{"compound": "pristine Rh(111)", "system": "Cl atom (in Cl5W; bonded to W, and to 2 Rh of the surface) of reacted WCl6 (split into Cl5W (on Rh) and Cl (on Rh)), coverage 1.01 per nm²", "method": "r2SCAN+rVV10", "remark": "other products may be lower", "chlorine–tungsten bond length [angstrom]": 2.60, "min. Cl-Rh bond length (to surface) [angstrom]": 2.46, "d_max(Cl–Rh_surf) [angstrom]": 2.57, "height above the topmost non-hydrogen atom of the adsorbate-free surface [angstrom]": 2.1}
{"compound": "α-cristobalite SiO2(101) with 4.9 single silanols per nm²", "system": "Cl atom (in Cl3HOW; bonded to W; one of 2 alike) of the adsorbed product of the step O-WCl4* + H2O → O-WCl3(OH)* + HCl (earlier: WCl5 binds at O-H and loses Cl as HCl), coverage 0.61 per nm²", "method": "r2SCAN+rVV10", "remark": "the product may have lower forms", "chlorine–tungsten bond length [angstrom]": 2.26, "height above the topmost non-hydrogen atom of the adsorbate-free surface [angstrom]": 2.6}
{"compound": "bare Ru(0001)", "system": "Cl atom (bonded to W, and to 2 Ru of the surface; one of 2 alike) of intact adsorbed WCl5, coverage 0.99 per nm²", "method": "r2SCAN+rVV10", "remark": "at best metastable, as a reacted form is lower", "chlorine–tungsten bond length [angstrom]": 2.56, "min. Cl-Ru bond length (to surface) [angstrom]": 2.48, "d_max(Cl–Ru_surf) [angstrom]": 2.59, "height above the topmost non-hydrogen atom of the adsorbate-free surface [angstrom]": 2.1}
{"compound": "bare Mo(110)", "system": "Cl atom (in Cl3W; bonded to W, and to 3 Mo of the surface) of the adsorbed product of the step WCl4* → WCl3* + Cl* (earlier: WCl5 dissociates at its bond to Cl), coverage 0.89 per nm²", "method": "r2SCAN+rVV10", "remark": "the product may have lower forms", "chlorine–tungsten bond length [angstrom]": 2.51, "min. Cl-Mo bond length (to surface) [angstrom]": 2.71, "d_max(Cl–Mo_surf) [angstrom]": 2.75, "height above the topmost non-hydrogen atom of the adsorbate-free surface [angstrom]": 2.2}
{"compound": "pristine RuAl(110)", "system": "Cl atom (in Cl3OW; bonded to W, and to Al and 2 Ru of the surface) of reacted WOCl4 (split into Cl3OW (on Al and Ru) and Cl (on Al and Ru)), coverage 1.00 per nm²", "method": "r2SCAN+rVV10", "remark": "other products may be lower", "chlorine–tungsten bond length [angstrom]": 2.87, "distance from adsorbate Cl to the bonded surface Al atom [angstrom]": 2.41, "min. Cl-Ru bond length (to surface) [angstrom]": 2.55, "d_max(Cl–Ru_surf) [angstrom]": 2.60, "height above the topmost non-hydrogen atom of the adsorbate-free surface [angstrom]": 2.0}